Calculations on the niobium iron phosphide Nb2FeP (P21/m) with r2SCAN meta-GGA yield an atomic volume of 14.7 Å³/atom.

Calculations on ordered In3.75Ga0.25Sn (P4/mmm) with r2SCAN meta-GGA yield an atomic volume of 26.1 Å³/atom.

Calculations on the Sr-Mg-Ir-Sn compound Sr2MgIr3Sn4 (P-4m2) with r2SCAN meta-GGA yield an atomic volume of 23.1 Å³/atom.

With r2SCAN+rVV10, we obtain for Cs3NaIn2Br6 (C2/m) an atomic volume of 38.8 Å³/atom.

With r2SCAN meta-GGA, we obtain for the Sc-Ru-Ga-Al compound Sc3RuGa2Al3 (P-62m) an atomic volume of 17.6 Å³/atom.

With r2SCAN meta-GGA, we obtain for the Co-Rh-Al compound Co5RhAl6 (Cmmm) an atomic volume of 11.8 Å³/atom.

With r2SCAN meta-GGA, we obtain for the Ba-Ag-Ga compound Ba2AgGa (P4/mmm) an atomic volume of 33.9 Å³/atom.

Calculations on the palladium platinum antimonide Pd8PtSb2 (Immm) with r2SCAN meta-GGA yield an atomic volume of 16.4 Å³/atom.

With r2SCAN meta-GGA, we obtain for the scandium hafnium copper silicide Sc2HfCu4Si4 (Immm) an atomic volume of 14.7 Å³/atom.

With r2SCAN meta-GGA, we obtain for the Mg-Mn-Zn compound MgMnZn6 (Pmm2) an atomic volume of 14.8 Å³/atom.

Calculations on the cesium rubidium mercury fluoride Cs2RbHgF5 (Immm) with r2SCAN meta-GGA yield an atomic volume of 22.9 Å³/atom.

Calculations on Sc6BiAs2Se3 (C2/m) with r2SCAN meta-GGA yield an atomic volume of 21.6 Å³/atom.